Cl2H3Rb5 (space group No. 12) by r²SCAN+D4 -> electron band mass 0.70 m_e
Ba2F6Ni, (0001)-oriented film, about 9 Å thick (on the ordered crystal's own axes), with Ca for the outermost Ba by DFT-r2SCAN -> EA 2.31 eV
Bi2Ge3O9 (space group No. 176), Zn replacing Bi, 1 in 4 by DFT-HSE06 -> calculated largest energy gap near the Fermi level 4.174 eV, calculated electronic gap between occupied and empty levels 0.298 eV, highest spin magnetic moment among all atomic sites 0.122 μ_B
RhRu4Ti5 (space group No. 123) by DFT-PBEsol -> density of electronic states g(E) within roughly 0.2 eV on either side of the Fermi level 0.400 states/eV per atom, polycrystalline shear modulus in the Voigt-Reuss-Hill approximation 104.4 GPa, polycrystalline Young's modulus (Hill) 272.1 GPa, second-order elastic constant C11 402.9 GPa, second-order elastic constant C12 146.3 GPa, second-order elastic constant C13 140.0 GPa
Co3Ni3Pt(0001) (space group No. 176), 10.2 Å film by DFT-HSE06 (remark: doubtful: the run may have ended in a false, metastable or unconverged electronic or spin state) -> work function 4.40 eV
MnCo4Ga3 (space group Pmmm), neutral Ga vacancy (8-fold site), 32-atom cell, from the pure elements by PET-OMat-S (machine-learned potential) -> ΔEf 2.20 eV
AuBa2InO4 (space group No. 123) by DFT-HSE06 -> calculated largest energy gap near the Fermi level 2.783 eV, calculated electronic gap between occupied and empty levels 2.783 eV
B2Ba2CdO6, (100)-oriented film, about 8 Å thick, with Sr for the outermost Ba by DFT-HSE06 -> EA 1.54 eV